We ran r²SCAN with HSE06 band edges on TiOs/GaN(0001) (remark: this method failed its lab check) and found that its Φ<sub>Bn</sub> is 0.37 eV and its Φ<sub>Bp</sub> is 2.78 eV. When Pbcn Mo2C(010) on P-1 HfZrO4(101) [baddeleyite (-101)] is calculated with r²SCAN+rVV10 with HSE06 band edges (remark: this method failed a lab check: a barrier's change between two metals on one substrate), the Φ<sub>Bn</sub> is 1.25 eV and the Φ<sub>Bp</sub> is 4.12 eV. When 1L ZrSe<sub>3</sub>/V(110) is calculated with r²SCAN+rVV10 with HSE06 band edges (remark: the sheet didn't stay whole; this method failed a lab check: a barrier's change between two contacts, against spectra), the Φ<sub>Bn</sub> is 0.09 eV and the Φ<sub>Bp</sub> is 1.134 eV. When the interface between amorphous Ga<sub>0.7</sub>Ti<sub>0.3</sub>O<sub>1.65</sub> and InGaAs<sub>2</sub> is calculated with r²SCAN with hybrid band edges (remark: a learned potential made the glass; this method failed its lab check), the CBO (Ga<sub>0.7</sub>Ti<sub>0.3</sub>O<sub>1.65</sub> relative to InGaAs<sub>2</sub>) is 1.625 eV and the VBO (InGaAs<sub>2</sub> relative to Ga<sub>0.7</sub>Ti<sub>0.3</sub>O<sub>1.65</sub>) is 3.078 eV. When YSb on SiGe(001) is calculated with r²SCAN with HSE06 band edges (remark: this method failed its lab check), the Φ<sub>Bn</sub> is 0.53 eV and the Φ<sub>Bp</sub> is 0.50 eV. We ran r²SCAN+rVV10 with HSE06 band edges on Pb(111) on TiO2-ended SrTiO3(001) (cubic perovskite structure) and found that its Φ<sub>Bn</sub> is 0.31 eV. When CuAu(101) on Sn-ended SrSnO3(010) (orthorhombic perovskite structure) is calculated with r²SCAN+rVV10 with HSE06 band edges, the Φ<sub>Bn</sub> is 1.15 eV. When TiGe2 on 6H-SiC(000-1) is calculated with r²SCAN with HSE06 band edges (remark: this method failed its lab check), the Φ<sub>Bn</sub> is 1.05 eV and the Φ<sub>Bp</sub> is 1.86 eV. We ran r²SCAN with HSE06 band edges on NbH<sub>2</sub>/AlN(0001) (remark: this method failed its lab check) and found that its Φ<sub>Bn</sub> is 1.19 eV and its Φ<sub>Bp</sub> is 4.42 eV. We ran r²SCAN with hybrid band edges on the interface between amorphous Lu<sub>0.6</sub>Hf<sub>0.4</sub>O<sub>1.7</sub> and GaN (remark: a learned potential made the glass; this method failed a lab check: barrier for electrons) and found that its CBO (Lu<sub>0.6</sub>Hf<sub>0.4</sub>O<sub>1.7</sub> relative to GaN) is 1.652 eV. When PdSi/3C-SiC(001) is calculated with r²SCAN with HSE06 band edges (remark: this method failed its lab check), the Φ<sub>Bn</sub> is 0.55 eV and the Φ<sub>Bp</sub> is 1.67 eV. We ran r²SCAN with HSE06 band edges on TaIr<sub>3</sub>/4H-SiC(000-1) (remark: this method failed its lab check) and found that its Φ<sub>Bn</sub> is 0.67 eV and its Φ<sub>Bp</sub> is 2.46 eV.